[DFT-r2SCAN] Y3AuO6 (P-1): static relative permittivity = 15
[DFT-r2SCAN] Al4C2SeS (I-4), at 600 K: lattice thermal conductivity (kL) = 15 W/m-K, isotopically pure lattice thermal conductivity = 16 W/m-K, κL at 100 nm grain size = 9.1 W/m-K, thermal diffusivity of the lattice = 6.3 mm²/s, CV = 2.40 MJ/(m³ K), Cv-weighted anharmonic phonon linewidth as % of frequency = 0.92
[DFT-r2SCAN] HfTi2Pt4Sb4 (I-42m): electron Fröhlich coupling constant = 0.227, stabilisation energy of the electron polaron = 5.5 meV, m*_pol (electron) = 0.91 m_e, ⟨ħω_LO⟩ = 24 meV
[r2SCAN and r2SCAN+rVV10] CuRb2S4Ta (Fddd): ωLO,max = 435 cm-1